Calculated properties

Compound	Space group	Functional	ΔHf [eV/atom]
Cu₄ScY₃	Im3̄m	PBE	-0.2
Mg17Ho2Co4	I-42m	PBE	0.0
Ag₂KPS₄	I4̄2m	MACE-MPA-0 (machine-learned potential)	-0.5
AuBS2	P3m1	r2SCAN	0.1